Task: estimate the HSE06-D3(BJ)//r2SCAN+rVV10 result for the reaction Ni* + 2 Cl* + CO(g) → Ni vacancy + NiCl2(CO)(g) at a top Ni atom (originally bonded to 5 Cl) on NiCl₂ (101̄4) surface (1.44 nm² cell) (remark: not checked against measurements; another spin state is close in energy).
Answer: ΔE_rxn per atom removed (overall reaction) 2.73 eV

Q: What does rev-vdW-DF2//r2SCAN+rVV10 give for the reaction Zr* + 4 F* + NH3(g) → Zr vacancy + ZrF4(NH3)(g) at a top Zr atom (originally bonded to 6 F) on β-ZrF₄ (1̄11) surface (1.80 nm² cell) (remark: not checked against measurements)?
A: The ΔE_rxn per atom removed (overall reaction) is 1.09 eV.

Task: estimate the HSE06-D3(BJ)//r2SCAN+rVV10 result for the etch reaction MgCl2(s) + 2 CH4(g) → Mg(CH3)2(g) + 2 HCl(g) of MgCl₂ bulk [R-3m] (remark: only r2SCAN+rVV10 has a lab check's verdict).
Answer: ΔE_rxn per atom removed (overall reaction) 7.32 eV

Task: estimate the RPBE//r2SCAN+rVV10 result for the reaction Al* + 3 F* + 3 H2(g) → Al vacancy + AlH3(g) + 3 HF(g) at a top Al atom (originally bonded to 3 F and 3 O) on fluorinated α-Al₂O₃(0001), θ(F) = 10.2 nm⁻² (in a rebuilt form of the surface, 1.37 nm² cell) (remark: r2SCAN+rVV10 missed its lab check on which materials etch; the starting site has a lower form; the surface has many rebuilt forms, and lower ones may exist).
Answer: ΔE_rxn per atom removed (overall reaction) 7.64 eV

Task: estimate the RPBE//r2SCAN+rVV10 result for the etch reaction LaF3(s) + 2 CO(g) → LaF3(CO)2(g) of bulk LaF3 [P-3c1] (remark: only r2SCAN+rVV10 has a lab check's verdict).
Answer: ΔE_rxn per atom removed (overall reaction) 2.01 eV

Q: What does HSE06-D3(BJ)//r2SCAN+rVV10 give for the reaction Co* + 2 Cl* + CH3OH(g) → Co vacancy + CoCl(OCH3)(g) + HCl(g) at a top Co atom (originally bonded to 5 Cl) on CoCl₂ (101̄4) surface (1.49 nm² cell) (remark: r2SCAN+rVV10 missed its lab check on which materials etch)?
A: The ΔE_rxn per atom removed (overall reaction) is 3.79 eV.

Q: What does RPBE//r2SCAN+rVV10 give for the reaction Ga* + 3 F* + 2 SiCl4(g) → GaFCl2(g) + 2 SiFCl3(g) at the added Ga atom (originally bonded to 6 F) on GaF₃(011̄2) carrying one additional GaF₃ formula unit (2.01 nm² cell) (remark: r2SCAN+rVV10 missed its lab check on which materials etch)?
A: The ΔE_rxn per atom removed (overall reaction) is -0.73 eV.

Q: What does r2SCAN+rVV10 give for the reaction Cd* + 2 F* + CH4(g) → Cd vacancy + CdF(CH3)(g) + HF(g) at a top Cd atom (originally bonded to 7 F) on CdF2(111) (1.50 nm² cell) (remark: this method missed its lab check on which materials etch)?
A: The ΔE_rxn per atom removed (overall reaction) is 5.25 eV.

Task: estimate the HSE06-D3(BJ)//r2SCAN+rVV10 result for the reaction Hf* + 4 F* + 2 Al(CH3)3(g) → Hf vacancy + HfF2(CH3)2(g) + 2 AlF(CH3)2(g) at a top Hf atom (originally bonded to 6 F) on amorphous HfOF2 (1.39 nm² cell) (remark: r2SCAN+rVV10 missed its lab check on which materials etch; one site of one small amorphous model).
Answer: ΔE_rxn per atom removed (overall reaction) 2.91 eV

Task: estimate the rev-vdW-DF2//r2SCAN+rVV10 result for the reaction Zn* + 2 F* + 2 CH4(g) → Zn vacancy + Zn(CH3)2(g) + 2 HF(g) at a top Zn atom (originally bonded to 5 F) on ZnF₂ (110) surface (1.65 nm² cell) (remark: r2SCAN+rVV10 missed its lab check on which materials etch).
Answer: ΔE_rxn per atom removed (overall reaction) 4.78 eV

Q: What does ωB97M-V//r2SCAN+rVV10 give for the reaction Sr* + 2 F* + Al(CH3)3(g) → Sr vacancy + SrF(CH3)(g) + AlF(CH3)2(g) at a top Sr atom (originally bonded to 7 F) on SrF₂ (111) surface (1.29 nm² cell) (remark: r2SCAN+rVV10 missed its lab check on which materials etch)?
A: The ΔE_rxn per atom removed (overall reaction) is 7.48 eV.

Q: What does RPBE//r2SCAN+rVV10 give for the reaction Ni* + 2 F* + 2 Hacac(g) → Ni vacancy + Ni(acac)2(g) + 2 HF(g) at a top Ni atom (originally bonded to 5 F) on NiF2(110) (1.20 nm² cell) (remark: r2SCAN+rVV10 missed its lab check on which materials etch; another spin state is close in energy)?
A: The ΔE_rxn per atom removed (overall reaction) is 1.29 eV.

Task: estimate the rev-vdW-DF2//r2SCAN+rVV10 result for the etch reaction 1/2 Ga2O3(s) + 3 HCl(g) + pyridine(g) → GaCl3(py)(g) + 1.5 H2O(g) (py = pyridine) of Ga₂O₃ bulk [C2/m] (remark: only r2SCAN+rVV10 has a lab check's verdict).
Answer: ΔE_rxn per atom removed (overall reaction) -1.62 eV

Task: estimate the r2SCAN+rVV10 result for the etch reaction InF3(s) + 2 HCOOH(g) → InF(HCOO)2(g) + 2 HF(g) of InF₃ bulk [R-3c].
Answer: ΔE_rxn per atom removed (overall reaction) 2.54 eV

Q: What does HSE06-D3(BJ)//r2SCAN+rVV10 give for the reaction Hf* + 4 F* + 4 HI(g) → Hf vacancy + HfI4(g) + 4 HF(g) at a top Hf atom (originally bonded to 6 F) on HfF₄ (100) surface (1.52 nm² cell) (remark: r2SCAN+rVV10 missed its lab check on which materials etch)?
A: The ΔE_rxn per atom removed (overall reaction) is 4.05 eV.

Task: estimate the ωB97M-V//r2SCAN+rVV10 result for the reaction Hf* + 4 F* + 2 C2H6(g) → Hf vacancy + HfF2(C2H5)2(g) + 2 HF(g) at a top Hf atom (originally bonded to already come out onto the surface, 6.3 Å from its site, and has 6 F) on fluorinated (1̄11) facet of m-HfO₂ carrying 18.3 F per square nanometre (in a rebuilt form of the surface, 1.31 nm² cell) (remark: r2SCAN+rVV10 missed its lab check on which materials etch; the surface has many rebuilt forms, and lower ones may exist; the surface is metastable, as it has a lower form).
Answer: ΔE_rxn per atom removed (overall reaction) 7.69 eV